DFT results

## RhMnSe4 (P2/m), sheet, 2 layers
rev-vdW-DF2 results
remark: doubtful: this method may have relaxed the cell to another structure than the given one
energy of cleavage: 0.49 J/m²

## BaSrCaTcO6 (I-4)
SevenNet-0 (machine-learned potential) results
mixing energy relative to Ba2CaTcO6 and Sr2CaTcO6 in the I4/m structure: 7.830 meV atom⁻¹

## monoclinic ordered CaPdSn1.5Ge0.5 (No. 8)
DFT (r2SCAN) results
formation energy per atom: -0.66 eV per atom

## tetragonal YCu2Sb2S2O4 (No. 139), neutral antisite Sb on the Cu sublattice, 44 atoms per supercell, pure elements as reference
rVV10 results
defect formation energy: 1.20 eV

## hexagonal Au7Cu2 (No. 189), Zn replacing Au (12-fold site), 1 out of 21
r2SCAN+rVV10 results
remark: doubtful
mean density of states in a window of roughly ±0.4 eV centred on E_F: 0.289 states/eV per atom

## Y2Ni3Cu (P63/mmc), neutral Cu-on-Y antisite, 36-atom cell
hybrid DFT (HSE06) results
mean density of states in a window of roughly ±0.4 eV centred on E_F: 0.387 states/eV per atom

## K2TeI4 (I4/mmm), neutral K vacancy, 28-atom cell, from the pure elements
DFT-LDA results
remark: doubtful: it includes the strain energy of another functional's geometry
defect formation energy: 3.36 eV

## rock-salt TiC (Fm-3m), Ag substituting for Ti, 1 in 16
r2SCAN+D3(BJ) results
energy of substitution: 7.62 eV

## triclinic Hg6SSe5 (No. 1), P replacing Se (site 5 of 5), 1 out of 10
PET-OMat-S+D3(BJ) (machine-learned potential) results
energy of substitution: 1.11 eV

## Ti4Ta4W3 (C2/m), (110) surface, 8.9 Å film
DFT-LDA results
remark: doubtful: it includes the strain energy of another functional's geometry
surface energy σ: 2.96 J/m²

## trigonal ordered HfSb0.5As0.25P0.25 (11-20) surface (No. 164), 5.7 Å thick film
DFT (r2SCAN) results
mean density of states in a window of roughly ±0.2 eV centred on E_F: 0.346 states/eV per atom

## TiNb5 (Cmmm), (100) surface, 6.9 Å film
DFT (PBEsol) results
calculated bandgap: 0.00 eV

## monoclinic ordered Ga0.75Al0.25As0.5Sb0.5 (No. 6), Zn replacing Ga (site 3 of 3), 1 out of 12
DFT (PBEsol) results
calculated ε(lowest unoccupied) − ε(highest occupied): 0.000 eV

## tetragonal Ru2Al3 (No. 139), Ga replacing Ru, 1 out of 18
DFT (r2SCAN) results
remark: doubtful
energy of substitution: 1.64 eV

## tetragonal ordered CdS0.25Se0.5Te0.25 (100) surface (No. 121), 9.2 Å thick film
DFT (r2SCAN) results
remark: doubtful: the cell's symmetry or starting geometry may have kept it from a lower structure
electron affinity: 4.13 eV

## monoclinic Zr2Ti3Ge4 (No. 14)
r2SCAN+SOC results
remark: doubtful: it includes the strain energy of another functional's geometry
formation energy per atom: -0.90 eV per atom

## monoclinic MgCd2Te3 (No. 9)
hybrid DFT (HSE06) results
minimum distance between any two atoms: 2.797 angstrom

## rhombohedral Y2ScAlO6 (11-20) surface (No. 148), 10.9 Å thick film
HSE03 results
electron affinity: 1.88 eV

## Ti2ZnN MAX phase, Pb replacing Ti, 1 out of 16
r2SCAN+rVV10 results
mean density of states in a window of roughly ±0.4 eV centred on E_F: 0.455 states/eV per atom

## Ti2Pt2AlSb (I-42d)
revTPSS results
harmonic average of the effective mass of holes over crystal directions: 1.484 m₀

## monoclinic TaNi2Te3 (No. 11)
DFT-LDA results
remark: doubtful: it includes the strain energy of another functional's geometry
formation energy per atom: -0.24 eV per atom

## orthorhombic Nb3Ru (No. 71)
r2SCAN+SOC results
mean density of states in a window of roughly ±0.2 eV centred on E_F: 0.583 states/eV per atom
average band velocity magnitude at E_F: 5.516 10⁵ m/s

## tetragonal Pd5Cu4 (No. 139)
PBEsol+DMFT results
maximum PM-phase persistent d-shell moment: 0.034 Bohr magnetons
maximum instantaneous local moment of a d shell: 0.617 Bohr magnetons
effective mass enhancement: 1.043

## monoclinic Sr5SnSe6 (No. 12)
DFT (r2SCAN) results
formation energy per atom: -2.03 eV per atom